{"compound": "Cl-decorated MoS₂ single layer, 8.6 Cl adatoms per nm²", "system": "1.40 nm² surface cell", "method": "r2SCAN+rVV10", "remark": "a rebuilt layer, which a real surface needn't reach; from a provisional projection", "ICOHP before modification, averaged over the intact back bonds between S and lifted surface Mo bound to 5 added Cl [eV]": -3.46, "mean post-modification ICOHP of the unbroken back bonds to sulfur for a lifted surface molybdenum atom bonded to 5 of the added chlorine atoms [eV]": -3.11}